## HfVN2 (Imm2)
PET-OMat-S (machine-learned potential) results
average volume per atom: 10.3 Å^3/atom

## La₂Rh₂Li (P4/mbm)
r2SCAN results
average volume per atom: 23.1 Å^3/atom

## In₄ISe₂S (Cm)
LDA results
average volume per atom: 27.4 Å^3/atom

## GeBi₄Te₇ (P-3m1)
rVV10 results
average volume per atom: 34.8 Å^3/atom

## Ag₅CuSn₆ (P-3m1), -1% equibiaxial strain in (0001)
LDA results
average volume per atom: 20.7 Å^3/atom

## PbB₂GeO₆ (R-3), +1.5% equibiaxial strain in (0001)
PBE results
average volume per atom: 11.7 Å^3/atom

## MnPd₂Ni (Pmm2)
PET-OMat-S (machine-learned potential) results
average volume per atom: 13.9 Å^3/atom

## ScVSi₂S₂ (P4mm)
SevenNet-l3i5 (machine-learned potential) results
average volume per atom: 16.2 Å^3/atom